Calculated properties

crystal & case & method & remark & single-hop diffusion barrier, easiest hop [eV] & solution energy at the saddle point of the lowest-barrier hop, relative to bulk Ti [eV] \\
\hline
interstitial Ti in amorphous Ta$_{40}$W$_{35}$Si$_{25}$ & relaxed from the largest voids, mean over sites & PBEsol on r2SCAN geometries & the same calculation in r2SCAN missed its lab check; a learned potential made the glass; other atoms move most in some hops; the glass settled further at some sites; single hops understate the barrier to diffusion & 1.13 & 1.70 \\